Computed values

Within DD-PBE0, a peroxide defect formed by hole self-trapping (charge state +2) in low-density a-InGaZnO4 (4.75 g/cm³) (on atoms within a few Å of an O site at the top of the valence band, originally bonded to Zn at 1.91 Å, Zn at 1.98 Å, In at 2.06 Å) (remark: a learned potential made the glass; not checked against measurements, and a related check on crystals missed; a single hole may be bound too weakly; one site in one model) is found to have a correlation energy U of 0.26 eV.
interstitial H near the interface of nitrided SiO2 on the polar faces of 4H-SiC (1.5 Å into the amorphous SiO2 from interface 1, the Si face, (0001), of 4H-SiC against nitrided SiO2, bonded to 1 C at charge +2, bonded to 1 C at charge -1) was studied in HISS (remark: one site in one model; includes a wider rearrangement of the stack; not converged with the cell's size; the same calculation in HSE06 missed its lab check), where its disproportionation energy U_eff for 2 D^q → D^(q+1) + D^(q−1), q = +1 equals 1.90 eV and its disproportionation energy U_eff for 2 D^q → D^(q+1) + D^(q−1), q = 0 equals 1.42 eV.